With PET-OMat-S (machine-learned potential), we obtain for the Co_Fe defect in monoclinic FeSi₃Zr₃ (C2/m, No. 12) (1 in 6) a substitution energy of -0.28 eV. Calculations on the S_Te defect (next to 1 Bi and 5 Sn) in tetragonal BiSn₄Te₅ (I4/m, No. 87) (1 in 15) with LDA yield a substitution energy of -0.18 eV. Calculations on As substituting for N in Ti2ZnN (P63/mmc) (1 in 8) with vdW-DF-cx (remark: doubtful: it includes the strain energy of another functional's geometry) yield a substitution energy of 6.12 eV. Calculations on the Sb_Se defect (site 3 of 3) in trigonal Se₆Sn₂Zr (P-3m1, No. 164) (1 in 24) with LDA (remark: doubtful) yield a substitution energy of 1.42 eV. Calculations on the Sb_Ge defect (site 2 of 2) in trigonal GeSi₅Sn₂ (P3m1, No. 156) (1 in 6) with r²SCAN yield a substitution energy of 0.75 eV. With r²SCAN, we obtain for the Te_Se defect (site 1 of 3) in a sheet of GaSe (1 in 18) a substitution energy of 0.52 eV. With HSE06, we obtain for the Sn_Si defect (6-fold site) in triclinic Au₃Si₂Sr (P-1, No. 2) (1 in 8) a substitution energy of -0.31 eV. With PBEsol, we obtain for the Ir_Rh defect in tetragonal Pd₂Rh (I4/mmm, No. 139) (1 in 9) a substitution energy of 0.12 eV.